rVV10 predicts that In₂ZrF₆ (space group No. 164) has a bulk modulus of 21 GPa.
LDA gives iodine at the selenium position (next to 3 Nb) in NbMoS₂Se₂ (space group No. 156) (substituted fraction x = 1/8) a density of states within about 0.4 eV of the Fermi level of 0.306 states/eV per atom.
SevenNet-0 (machine-learned potential) gives Au₄InSb₃O₈ (space group No. 166) an elastic constant C44 of 3.80 GPa, a highest zone-centre vibration of the computed cell of 541.3 cm⁻¹ and a Poisson's ratio (Hill average) of 0.423.
HSE06 predicts that the (010) surface of Sr2AgGa (space group Amm2) (9.1 Å film) has a work function of 2.8 eV.
MVS predicts that CaTaN₂(112̄0) surface (space group No. 166) (t_film = 9.4 Å) has a density of states within about 0.2 eV of the Fermi level of 0.222 states/eV per atom.
r2SCAN gives RuCoCu₂Al₆ (space group No. 156) a density of states within about 0.4 eV of the Fermi level of 0.385 states/eV per atom.
r2SCAN gives Ti₂WRu(110) surface (space group No. 123) (t_film = 8.7 Å) a mean distance to the nearest neighbour of 2.622 Å, a distance between the film's outermost nuclei of 6.475 Å and a shortest distance between two atoms of 2.590 Å.
HSE06 gives Nb₄Co₅Sb₅ (space group No. 82) a calculated widest gap near the Fermi level of 1.501 eV and a calculated gap between filled and empty levels of 1.501 eV.
HSE06 gives gold at the cobalt position in MoRuCoAl₉ (space group No. 146) (substituted fraction x = 1/4) (remark: doubtful: the cells may be in different spin or electronic states, so their differences needn't come from the stated change) a substitution energy of -0.4 eV.
HSE06 predicts that PdPbF₆(112̄0) surface (space group No. 166) (t_film = 11.0 Å) has an ionization energy of 9.8 eV.
HSE06 predicts that Pt₆NiZn₂ (space group No. 69) has a density of states within about 0.2 eV of the Fermi level of 0.500 states/eV per atom.
PBEsol predicts that Cd₄ZnS₄Te(112̄0) surface (space group No. 160) (t_film = 8.3 Å) has a surface energy of 0.3 J/m².
r2SCAN predicts that Li₃NbO₄(110) surface (space group No. 31) (t_film = 8.5 Å) has a calculated smallest direct gap of 5.852 eV.
HSE06 gives TiNiAl₂(110) surface (space group No. 123) (t_film = 4.0 Å) a density of states within about 0.2 eV of the Fermi level of 0.248 states/eV per atom, a spin polarisation near the Fermi level of -17.10 % and a largest spin moment on one atom of 0.846 μB.
AM05 gives HfLi₄Hg (space group No. 12) a density of states within about 0.4 eV of the Fermi level of 0.565 states/eV per atom.
rVV10 gives a 2D sheet of OsO₂Cl₂ (space group No. 139) (2 layers thick) (remark: doubtful) a cleavage energy of 0.4 J/m².
HSE06 gives MgZn₂SSe₂ (space group No. 156) a lattice constant a of 4.016 Å, a lattice constant c of 9.886 Å, a density of 4.150 g/cm³, a mean distance to the nearest neighbour of 2.448 Å and a shortest distance between two atoms of 2.424 Å.
HSE06 predicts that NaCl-type RaO(110) surface (t_film = 4.0 Å) has a calculated smallest direct gap of 2.687 eV.
PBEsol gives the (110) surface of Pd4NiAl5 (space group P4/mmm) (4.2 Å film) a surface energy of 1.5 J/m².
PBEsol predicts that Mg₃BN₃(110) surface (space group No. 123) (t_film = 8.7 Å) has an ionization energy of 3.8 eV.
PBEsol gives NaCl-type LuS a density of states within about 0.4 eV of the Fermi level of 0.388 states/eV per atom.
vdW-DF-cx gives gold at the molybdenum position in VMoO₅ (space group No. 85) (substituted fraction x = 1/4) (remark: doubtful: it includes the strain energy of another functional's geometry) a substitution energy of 6.5 eV.
r2SCAN predicts that a neutral hafnium-on-ruthenium antisite in HfCrRuAl (space group No. 216) (32 atoms per supercell) (remark: doubtful: the moment doesn't fit the electron count, so bands are partly filled on this k-mesh) has a net spin moment of the cell of 20.67 μB and a largest spin moment on one atom of 3.154 μB.
vdW-DF-C09 predicts that a neutral interstitial hydrogen atom in CaCuW₂O₈ (space group No. 2) (36 atoms per supercell) (remark: doubtful: the run may have ended in a false, metastable or unconverged electronic or spin state) has a net spin moment of the cell of 0.000 μB and a largest spin moment on one atom of 0.000 μB.